Compound; Space group; Theory; Mass density [g cm⁻³]; Mean distance to the closest neighbouring atom [Å]; Length of lattice vector a [Å]; Unit cell dimension c [Å]; avg. 1NN shell distance (Pb site) [Å]
Pb2Si6C5Ge3; P3m1; DFT (PBE); 5.494; 2.114; 3.217; 29.03; 2.321